Task: estimate the RPBE result for Sn substituting for Ir at the Σ3 (111)[1-10] symmetric tilt grain boundary in CsCl-type IrAl (one solute atom per 0.62 nm²) (remark: not checked against measurements).
Answer: min E$_{seg}$ vs. substitutional solute in bulk IrAl (E$_{seg}$ < 0: segregation favored) -2.81 eV